{"compound": "Sc₃Li", "space_group": "Pm3̄m", "method": "PET-OMat-S (machine-learned potential)", "remark": "doubtful: the cell and its end members may not have kept one structure", "mixing energy relative to Sc and Li in the Fm3̄m structure [meV per atom]": 175.1}